crystal, space group, system, functional, remark, result
monoclinic HfO2, P21/c, "Nb on Hf's site next to S on O's site, charge -1, spin 1, on the O site with 3 Hf at a mean 2.08 Å, about C1 symmetry, nucleus: O with 3 Hf at 2.12 to 2.23 Å and 1 Nb at 2.24 Å, 2.24 Å from the atom with the most spin", HSE06 hybrid DFT, -, isotropic ¹⁷O hyperfine coupling a 1.38 MHz; axial ¹⁷O hyperfine coupling b (A∥ = a + 2b) 1.62 MHz; quadrupole coupling eQVzz/h of ¹⁷O -1.48 MHz; field-gradient asymmetry η 0.17; net spin on the atom (in its Voronoi cell) 0.056 electrons; net p spin on the atom (in its PAW sphere) 0.010 electrons
sapphire (Al2O3), -, "Zn-H pair (Zn_Al–H_i), charge +1, spin 1/2, about C1 symmetry, nucleus: O with 4 Al at 1.88 to 2.04 Å, 2.45 Å from the atom with the most spin", r²SCAN on HSE06 geometries, in a test radical the isotropic part was over 25% off the all-electron value, isotropic ¹⁷O hyperfine coupling a -28.8 MHz; axial ¹⁷O hyperfine coupling b (A∥ = a + 2b) -30.2 MHz
ordered Hf0.5Zr0.5O2, Pc, "Si-vacancy pair (SiHf–VO), polar orthorhombic phase, Hf and Zr in alternate (001) planes, charge -1, spin 1/2, on the O site with 2 Hf and 1 Zr at a mean 2.11 Å, about C1 symmetry, nucleus: O with 1 Si at 1.73 Å, 1 Hf at 2.09 Å and 1 Zr at 2.28 Å, 1.73 Å from the atom with the most spin", HSE06 hybrid DFT, -, isotropic ¹⁷O hyperfine coupling a -14.9 MHz; axial ¹⁷O hyperfine coupling b (A∥ = a + 2b) -5.52 MHz; net spin on the atom (in its Voronoi cell) 0.036 electrons; net s spin on the atom (in its PAW sphere) 0.002 electrons; net p spin on the atom (in its PAW sphere) 0.020 electrons